Computed values

formula, system, method, remark, lower bound on log10(r_uptake on Mo(110) / r_uptake on SiO₂) at 250 °C, lower bound on log10(r_uptake on Mo(110) / r_uptake on SiO₂) at 350 °C, upper limit of log10(R_Mo(110)/R_SiO₂) for uptake at 250 °C, upper limit of log10(R_Mo(110)/R_SiO₂) for uptake at 350 °C
clean molybdenum (110) versus OH-terminated amorphous SiO₂ (4.1 OH/nm²), "initial uptake of tricarbonyl(cycloheptatriene)molybdenum after the inhibitor ethanol (100 Pa; a full layer wherever it stays), precursor at 10 Pa", transition-state theory on r2SCAN+rVV10 (no better than guessing on published processes), "this method missed its lab check on sticking probabilities; first steps on ideal surfaces, not a film's selectivity; one patch of a glass that a learned potential made; the limits are for a further step that takes 1 s or no time; the slab has a lower form; this approach missed its lab check on selectivity; uptake on Mo(110) is rough; uptake on SiO2 may be too low", -12.1, -10.5, -9.4, -6.2